Simulation summary

formula & functional & remark & EWF [eV] \\
\hline
Ta3Si on amorphous ZrO2 & DFT (r2SCAN) & a learned potential made the glass; this method failed a lab check: effective work function on HfO₂ & 4.03 \\
Ir3Ca/a-HfO2 interface & DFT (r2SCAN) & a learned potential made the glass; this method failed a lab check: effective work function on HfO₂ & 3.50 \\
IrZn/a-Al2O3 interface & DFT (r2SCAN) & a learned potential made the glass; this method failed a lab check: effective work function on HfO₂ & 4.19 \\
W3Nb/a-HfO2 interface & DFT (r2SCAN) & a learned potential made the glass; this method failed a lab check: effective work function on HfO₂ & 3.78 \\